Computed values

ThAg₂P₂ (space group P-3m1, no. 164), at 600 K; r2SCAN; phonon frequency below which 50% of the heat is carried for a grain size of 100 nm: 49 cm^-1; phonon frequency below which 90% of the heat is carried for a grain size of 100 nm: 116 cm^-1
K2Mn3S4 (space group P2/c); r2SCAN; rms atomic displacement of potassium per Cartesian direction at 0 K: 0.071 Å; rms atomic displacement of manganese per Cartesian direction at 0 K: 0.050 Å; rms atomic displacement of sulfur per Cartesian direction at 0 K: 0.056 Å
CuCdAlTe₃ (space group Cm, no. 8); r²SCAN + spin-orbit coupling (remark: The undoped crystal's own electrons and holes change the coefficient by 10 μV/K or more up to 10¹⁸ per cm³ at 900 K, and the second set's often at heavier doping and lower temperature too. Those values hang on the gap, and on giving electrons and holes the same relaxation time. r2SCAN usually makes a gap too narrow. HSE06 gives these bands a gap of 1.36 eV); ni at 600 K: 2.1e+15 cm⁻³; ni at 900 K: 1.1e+17 cm⁻³
PZT 60/40 (space group R3m, no. 160); r2SCAN (remark: has imaginary modes); most negative vibrational frequency of the lattice: -42 cm^-1; maximum phonon frequency: 820 cm^-1
Ca2ZrSe4 (space group Pbam), at 300 K; r²SCAN+rVV10; κL along a in a single 100 nm grain: 1.1 W m⁻¹ K⁻¹; lattice thermal conductivity along the b axis within a single 100 nm grain: 0.76 W m⁻¹ K⁻¹; lattice thermal conductivity κL of an individual 100 nm crystallite along the c axis: 2.0 W m⁻¹ K⁻¹
Au₃TaTe₄ (space group P-43m, no. 215); r²SCAN+rVV10 and r²SCAN (remark: signs depend on the cell's orientation); piezoelectric polarisation per unit strain, e14: -0.16 C/m²
MgSb₂Se₄ (space group C2/m, no. 12); HSE06 + spin-orbit coupling; ni at 600 K: 2.6e+14 cm⁻³; ni at 900 K: 2.6e+16 cm⁻³
Na₂ZnS₂ (space group Ibam, no. 72), at 300 K; r2SCAN; κL along a in a single 100 nm grain: 1.4 W m⁻¹ K⁻¹; lattice thermal conductivity along the b axis within a single 100 nm grain: 0.86 W m⁻¹ K⁻¹; lattice thermal conductivity κL of an individual 100 nm crystallite along the c axis: 1.1 W m⁻¹ K⁻¹